Computed values

| Formula | Space group | Theory | Mean distance from Pd to its 12 nearest neighbours [Å] |
|---|---|---|---|
| AgPd2Pt5 | Amm2, No. 38 | PBEsol | 2.776 |